Simulation summary

rev-vdW-DF2 run on SiHBr3 adsorbed on Si-terminated tetragonal MoSi2(112) finished: longest Br-Si bond length in the adsorbate = 2.23 Å, r(Si–H) within the adsorbate = 1.48 Å
a collision-limit estimate on ωB97M-V//PBE0-D3(BJ) run on gas-phase reaction V(vinyl)Cl3 → VCl3 + vinyl (remark: not checked against measurements; unsure, as CCSD(T) disagrees) finished: log10(k∞,max/s⁻¹) at 200 °C = -2.3, log10(k∞,max/s⁻¹) at 300 °C = 1.3, log10(k∞,max/s⁻¹) at 400 °C = 3.9
DD-r2SCAN run on monoclinic HfO2 (space group P21/c), C on O's site next to Ti on Hf's site, in its lowest form at each charge (remark: not checked against measurements) finished: Ω_rel for q = +2 with EF at the valence-band maximum = -3.3 Å³, relaxation volume of the defect with charge +2, electron chemical potential at the CBM = -0.8 Å³, biaxial strain coefficient of the formation energy ((001) plane, tensile strain positive) in charge state +2, Fermi energy at the valence-band maximum = 57 meV/%, strain coefficient of the formation energy for uniaxial stress along [100], tension positive, charge state q = +2, EF = VBM = 15 meV/%
r2SCAN+rVV10//rev-vdW-DF2 run on reaction cyclo[CH2CH2CHCHCH]* → CpH* + H* on Si-terminated PtSi(011) (axes b < a < c) (remark: the same calculation in rev-vdW-DF2 missed its lab check) finished: energy barrier for the surface reaction from the adsorbed initial state = 1.06 eV
r2SCAN-D4/SMD//B3LYP-D4 run on Si-N bond-breaking reaction in wet etching of silicon nitride by aqueous F⁻ (cluster model SiF3-N(SiH3)2), extra explicit waters: 3, etchant: 1 M, mechanism: associative (remark: this method missed its lab check) finished: Gibbs free energy change at 25 °C on going from the separated reactants to transition state 4 (breaking of the Si-N bond) = -33.6 kJ/mol, ΔG(separated reactants → product complex) at 25 °C = -58.7 kJ/mol
transition-state theory on r2SCAN-D4//PBE0-D3(BJ) run on gas-phase reaction Zr(NMe2)3(NiPr2) → ZrH(NMe2)3 + iPrN=CMe2 (remark: not checked against measurements; the saddle lies below the separated products) finished: log10[k∞(200 °C)/s⁻¹] = -3.9, log10[k∞(300 °C)/s⁻¹] = -0.9, log10[k∞(400 °C)/s⁻¹] = 1.2
ωB97M-V//ωB97X-D3(BJ) run on electron-induced dipolar dissociation of gaseous HfCl4(C2H4) into Cl⁻ and HfCl3(C2H4)⁺ (remark: not checked against measurements) finished: thermodynamic energy threshold E_thr at 0 K = 7.68 eV
DD-RSH-CAM run on ordered Ge0.25Si0.75 (space group No. 115), Li dopant on a Si site, at the 2g position of the ordered alloy, a site surrounded by 2 Si and 2 Ge atoms at 2.38 Å on average (remark: a charge may not be stable; this method missed its lab check on levels) finished: zero-phonon transition energy for hole capture by the q = -1 defect = 0.57 eV, Franck–Condon shift for hole capture at charge -1 = 0.18 eV, mean phonon energy ħω for hole capture at q = -1 = 26 meV, lower-bound Huang-Rhys factor for capture of a hole by the defect with charge -1 = 6.8, classical barrier ΔEb for non-radiative hole capture in the -1 charge state = 0.22 eV, vertical emission energy for radiative hole capture by the -1 state = 0.39 eV
HSE06 on r2SCAN geometries run on amorphous InGaZnO_x (In/Ga/Zn molar ratio 3/1/2), In atom (bonded to 5 O; to 6 O without the defect; 2.10 Å from the defect) at an O vacancy (charge 0; the missing O was bonded to 3 In; nearest metals In at 1.8 Å, In at 1.8 Å, In at 2.1 Å, Ga at 3.6 Å and Zn at 3.7 Å) (remark: such values missed their lab check, which had only other elements; a learned potential made the glass) finished: C_Q(¹¹⁵In) = -174 MHz
ωB97M-V/SMD//B3LYP-D4 run on attack of OH⁻ on Si(OH)3-CH2SiH3 (a cluster representing SiC or SiCO) with Si–C cleavage in water, extra explicit waters: 4, etchant: 1 M, mechanism: associative (remark: this method missed its lab check; B3LYP-D4 and ωB97M-V disagree, so the saddle may be misplaced) finished: gas-phase electronic energy component of the Gibbs free energy of activation at 25 °C = 67.7 kJ/mol, continuum solvation contribution to ΔG‡ at 25 °C = 33.1 kJ/mol, zero-point correction to the Gibbs free energy barrier at 25 °C = -1.9 kJ/mol, thermal enthalpy contribution to the Gibbs free energy of activation at 25 °C = -2.8 kJ/mol, -TΔS term in the Gibbs free energy barrier at 25 °C = 8.4 kJ/mol
ωB97X-D3(BJ) run on initial complex of Al(CH3)2Cl with AlI3 on the gas-phase ligand-exchange pathway to Al(CH3)2I + AlClI2, singlet state finished: Al–Cl distance (bond broken in the reaction) = 2.11 Å, Mayer bond order of the Al–Cl bond broken in the reaction = 1.19, Al–I distance (bond broken in the reaction) = 2.59 Å, Mayer bond order of the Al–I bond broken in the reaction = 0.75, distance between the Al and I atoms that become bonded in the reaction = 2.62 Å, Mayer bond order of the new Al–I bond made by the reaction = 0.65
PBEsol run on B82-Zr2Al (space group P63/mmc), r2SCAN structure finished: average Fermi velocity = 3.68 ×10⁵ m/s
HISS run on F_O defect in a-In-Ga-Zn-O with a cation ratio of In:Ga:Zn = 1:4:1, site-averaged (remark: a learned potential made the glass; not checked against measurements) finished: O vacancy filling energy relative to ½F2 (q = 0 empty, q = +1 filled, EF at the CBM, negative if exothermic) = -4.24 eV, O vacancy filling energy relative to ½F2 (q = +2 empty, q = +1 filled, EF at the CBM, negative if exothermic) = -5.50 eV
rev-vdW-DF2 run on Mo_W+V_S defect complex in free-standing 2H-WS2 single layer finished: favored charge state with the Fermi energy at the gap centre = 0.00 e
RPBE on rescaled r2SCAN geometries run on Rh (space group Fm-3m), free-standing 2.2 nm thick (111) film, 10 atomic layers (remark: functionals differ widely on its moments) finished: N(EF) = 1.55 states/(eV atom)
ωB97M-V/SMD//B3LYP-D4 run on the aqueous cleavage of the Si-H bond of Si(OSiH3)3-H (a cluster model of silicon's native oxide) by HF with acetic acid, 3 further explicit waters, etchant at 1 mol/L, its parts already together, associative path (remark: this method missed its lab check) finished: gas-phase electronic energy component of the Gibbs free energy of activation at 25 °C = 31.6 kJ/mol, continuum solvation contribution to ΔG‡ at 25 °C = -16.7 kJ/mol, zero-point correction to the Gibbs free energy barrier at 25 °C = 1.7 kJ/mol, thermal enthalpy contribution to the Gibbs free energy of activation at 25 °C = -2.4 kJ/mol, -TΔS term in the Gibbs free energy barrier at 25 °C = 66.7 kJ/mol
r2SCAN run on amorphous In-Ga-Zn oxide (In:Ga:Zn = 2:3:1), Ga atom (bonded to 4 O; 3.56 Å from the defect) at interstitial H (charge -1; as a hydroxyl; nearest metals Zn at 2.5 Å, Ga at 2.5 Å, Ga at 2.6 Å, Ga at 2.8 Å and Ga at 3.2 Å) (remark: not checked against measurements; a learned potential made the glass; metals trap two of the electrons, and in HSE06 such forms are almost never as stable as charge +1; without the cell's charged background, about 0.2 eV higher per unit of positive charge; with the core hole its sign may differ) finished: Ga 1s binding energy shift in the initial-state approximation, relative to the Ga mean in the pristine film = 0.19 eV, Ga 1s binding energy shift in the initial-state approximation, relative to the same atom without the defect = 0.05 eV
CCSD(T)//ωB97X-D3(BJ) run on electron-induced dipolar dissociation of gaseous GeCl4 into Cl⁻ and GeCl3⁺ (remark: not checked against measurements) finished: thermodynamic energy threshold E_thr at 0 K = 8.75 eV
r2SCAN+rVV10 run on hydrogenated a-Si containing 10 atomic percent hydrogen (represented by H12Si108), reaction Si-Si + HF → Si-F + H-Si of one molecule with one Si-Si bond, at one 2.36 Å bond picked as typical, with the attacked Si bonded to 4 Si, and the leaving Si to 4 Si at angles of 88°, 102° and 111° to the bond, in the product (remark: a learned potential made the glass; other bonds change too) finished: attacked-Si Bader charge = 1.02 e, q_Bader(leaving Si) = 0.42 e, Bader charge of the fluorine from the molecule = -0.90 e, Bader charge of the transferred hydrogen = -0.65 e
r2SCAN run on beta-Si3N4 (space group P63/m), P on N's site, on the N site with 3 Si neighbours at a mean 1.73 Å, net spin 1 μB at charge +1 and 0 μB at charge 0, in a metastable form at charge 0 (remark: one charge is never the lowest (negative U); such values missed their lab check) finished: E_rel (q = +1, from the q = 0 geometry) = 0.71 eV, Huang-Rhys parameter for charge state +1, from the relaxed geometry of charge state 0 = 9.6, effective phonon frequency ħΩ for charge state +1 in the +1/0 configuration coordinate diagram = 63 meV, E_rel (q = 0, from the q = +1 geometry) = 0.77 eV, Huang-Rhys parameter for charge state 0, from the relaxed geometry of charge state +1 = 10, effective phonon frequency ħΩ for charge state 0 in the +1/0 configuration coordinate diagram = 66 meV
HISS run on regular Hf-O bond near the a-HfO2/a-In2O3 interface, 2.0 Å into the amorphous HfO2 from interface 1, total charge 0, reaction: among the atoms of Hf-O + HF, a step that breaks In-O, In-O, In-O, In-O, In-O, Hf-O, Hf-O, Hf-F, Hf-O, Hf-O and Hf-F and forms In-O, In-O, In-O, In-O, Hf-O, Hf-O, Hf-F, Hf-F, Hf-O and Hf-O (remark: one path at one site in one model; a more direct path may be much lower; may include a change elsewhere in the stack; not checked against measurements) finished: ΔE‡ (forward) = 1.48 eV, Ea,rev = 0.81 eV
scalar-relativistic r2SCAN run on neutral V atom interacting with a neutral In atom in vacuum, lowest electronic state found, unrestricted calculation finished: expectation value of the total spin-squared operator S² at r = 0.6 Å = 2.02, expectation value of the total spin-squared operator S² at r = 0.7 Å = 2.02, expectation value of the total spin-squared operator S² at r = 0.8 Å = 2.02, expectation value of the total spin-squared operator S² at r = 0.9 Å = 2.02, expectation value of the total spin-squared operator S² at r = 1 Å = 2.02, expectation value of the total spin-squared operator S² at r = 1.1 Å = 6.01
r2SCAN+rVV10//rev-vdW-DF2 run on dissociation of adsorbed AlH3Cl into adsorbed AlH2Cl and H on the Al/Co-terminated CoAl(110) surface (remark: this method puts whole depositions too far uphill; the slab's lower magnetic state isn't used) finished: ΔrE for separately adsorbed species = -1.00 eV
HSE06 on r2SCAN geometries run on amorphous InGaZnO4 (a-InGaZnO4), In atom (neighbours O at 2.15, 2.18, 2.19, 2.28, 2.29 and 2.34 Å; nearest metal Ga at 3.28 Å; 4.48 Å from the defect) at an O vacancy holding two H (charge +1; as one H on metal and a hydroxyl; the missing O was bonded to 1 In and 2 Ga; nearest metals Ga at 2.0 Å, Ga at 2.2 Å, In at 2.3 Å, Zn at 2.9 Å and Zn at 3.0 Å) (remark: a learned potential made the glass; it may ionize in a larger cell; this form is never the stable one in HSE06) finished: s contribution to the local spin moment in the PAW sphere = 0.005 electrons, α minus β p-electron population in the atom's PAW sphere = 0.000 electrons, d-orbital spin population in the atom's PAW sphere = 0.000 electrons
a collision-limit estimate on ωB97M-V//PBE0-D3(BJ) run on gas-phase reaction MoCl2(OiPr)3 → MoCl(OiPr)3 + Cl (remark: not checked against measurements) finished: log10(k∞,max/s⁻¹) at 200 °C = -13.6, log10(k∞,max/s⁻¹) at 300 °C = -8.4, log10(k∞,max/s⁻¹) at 400 °C = -4.6
ωB97M-V//ωB97X-D3(BJ) run on gas-phase electron–NiCl2(AsH3) collision process yielding the NiCl(AsH3)⁺ fragment ion, a neutral Cl atom and 2 free electrons (remark: not checked against measurements) finished: thermodynamic energy threshold E_thr at 0 K = 11.21 eV
r2SCAN+rVV10 run on fluorinated bixbyite In2O3(111) with 3.4 F/nm², ligand transfer F* + Si(CH3)4 → CH3* + SiF(CH3)3, which hands CH3 to a top In atom (originally bonded to 3 O and 3 F), in-plane supercell area: 1.78 nm2 finished: interatomic C-In distance in the activated complex (bond made by the reaction) = 2.19 Å, interatomic Si-F distance in the activated complex (bond made by the reaction) = 2.10 Å, silicon-carbon distance in the transition-state geometry, for the bond that breaks = 2.39 Å, F–In separation at the saddle point (shortest of 3 bonds broken in the reaction) = 2.22 Å, F–In separation at the saddle point (longest of 3 bonds broken in the reaction) = 3.18 Å, lower bound on the imaginary frequency of the first-order saddle point = 158 cm^-1
PBEsol run on t-phase (P42/nmc) ZrO2 with Y and Sc dopants on 6.25% and 6.25% of the cation sites and compensating vacancies on 3.12% of the O sublattice, zero pressure, one Zr28Y2Sc2O62 SQS (remark: the same calculation in r2SCAN+rVV10 missed its lab check; a more distorted form of the stress-free polar phase is lower) finished: E − E_Pca2_1 = -22.2 meV per formula unit
r2SCAN-D4//ωB97X-D3(BJ) run on gas-phase dissociative ionization e⁻ + Al(OEt)3 → Al(OEt)2⁺ (rearranged) + OEt + 2 e⁻ (remark: not checked against measurements; a structure keeps a stray imaginary mode) finished: thermodynamic energy threshold E_thr at 0 K = 11.28 eV
ωB97M-V//ωB97X-D3(BJ) run on gas-phase dissociation AsH2(SiMe3)⁺ → AsH(SiMe3) + H⁺ (remark: not checked against measurements) finished: energy change on dissociation at 0 K = 8.43 eV
HSE06 on r2SCAN geometries run on amorphous InGaZnO_x (In/Ga/Zn molar ratio 5/1/6), O atom (neighbours Zn at 1.98 Å (which has 4 O), Zn at 2.00 Å (4 O), In at 2.04 Å (4 O); 3.4 Å from the defect) at interstitial H (charge -1; as H on metal; nearest metals Zn at 1.6 Å, In at 2.0 Å, Zn at 3.0 Å, Ga at 3.1 Å and Zn at 3.2 Å) (remark: such values missed their lab check; a learned potential made the glass; usually not the lowest form at this charge) finished: electric quadrupole coupling constant C_Q of the O-17 nucleus = -5.81 MHz, ηQ = 0.67
PBE0-D3(BJ)//ωB97X-D3(BJ) run on the gas-phase dissociative electron attachment e⁻ + Rh(acac)(C2H4)2 → Rh(C2H4)2 + acac⁻, acac: acetylacetonato (remark: not checked against measurements) finished: thermodynamic energy threshold E_thr at 0 K = 0.93 eV